{"compound": "SrCaVTaO6", "space_group": "Pmmm, No. 47", "method": "LDA", "remark": "doubtful: it includes the strain energy of another functional's geometry", "energy of mixing from Sr2VTaO6 and Ca2VTaO6 in the P4/mmm structure [meV/atom]": 1.359}